compound & system & theory & remark & energy cost of releasing the etch product from the surface into the gas phase [eV] \\
\hline
LiF(100) & reaction Li(en)* + F* → Li vacancy + LiF(en)(g) (en = ethylenediamine) at a top Li atom (originally bonded to 5 F), 1.18 nm² cell & rev-vdW-DF2//r2SCAN+rVV10 & not checked against measurements & 3.11 \\
NiCl$_2$(10$\bar{1}$4) carrying one additional NiCl$_2$ formula unit & reaction NiBr* + Cl* → NiClBr(g) at the added Ni atom (originally bonded to 4 Cl), 1.44 nm² surface cell & r2SCAN+rVV10 & not checked against measurements & 1.51 \\
clean Y$_2$O$_3$(111) slab with the bixbyite structure & reaction YCl3(PMe3)2* + 3 H* (on O) → Y vacancy holding 3 H + YCl3(PMe3)2(g) at a top Y atom (originally bonded to 5 O), 1.94 nm² surface cell & ωB97M-V//r2SCAN+rVV10 & not checked against measurements; a state may be metastable & 6.70 \\
CuCl(110) surface & reaction Cu(dmae)* → Cu vacancy + Cu(dmae)(g) (dmae = 2-dimethylaminoethoxide) at a top Cu atom (originally bonded to 3 Cl), 1.60 nm² surface cell & HSE06-D3(BJ)//r2SCAN+rVV10 & not checked against measurements; the whole slab distorted, so it may not be the real surface & 3.41 \\
F-terminated m-HfO$_2$($\bar{1}$11) (18.3 F nm⁻²) & reaction Hf(NMe2)3* + F* → Hf vacancy + HfF(NMe2)3(g) at a top Hf atom (originally bonded to 6 F; already out on the surface, 6.3 Å from its lattice site), surface: rebuilt, cell area: 1.31 nm² & r2SCAN+rVV10 & not checked against measurements; the last uptake includes an O atom's return to its site; the surface has many rebuilt forms, and lower ones may exist; the surface is metastable, as it has a lower form & 2.84 \\
(010) surface of fluorinated β-Ga$_2$O$_3$, 11.6 F atoms/nm² & reaction Ga(NH2)3* → Ga vacancy + Ga(NH2)3(g) at a top Ga atom (originally bonded to 3 F and 2 O), 1.37 nm² surface cell & HSE06-D3(BJ)//r2SCAN+rVV10 & not checked against measurements; a state may be metastable; the surface is metastable, as it has a lower form & 5.94 \\
β-ZrF$_4$ (100) surface & reaction Zr(acnac)* + 3 F* → Zr vacancy + ZrF3(acnac)(g) (acnac = 4-iminopent-2-en-2-olate) at a top Zr atom (originally bonded to 6 F), 1.54 nm² surface cell & ωB97M-V//r2SCAN+rVV10 & not checked against measurements & 4.36 \\
MnCl$_2$(10$\bar{1}$4) surface & reaction Mn(CH3CN)2* + 2 Cl* → Mn vacancy + MnCl2(CH3CN)2(g) at a top Mn atom (originally bonded to 5 Cl), 1.58 nm² surface cell & ωB97M-V//r2SCAN+rVV10 & not checked against measurements; a state may be metastable & 2.99 \\